Simulation summary

1. intermetallic VZn3Ga3 [R-3m, #166], neutral vanadium self-interstitial, 28-atom supercell, elemental reference states: HSE06 (remark: doubtful: it includes the strain energy of another functional's geometry) energy of formation 0.1 eV
2. PbCd2Hg2Se5 (lead cadmium mercury selenide) [P1, #1], neutral vacant cadmium site (site 1 of 2), 30-atom supercell, elemental reference states: LDA (remark: doubtful: it includes the strain energy of another functional's geometry) energy of formation 2.6 eV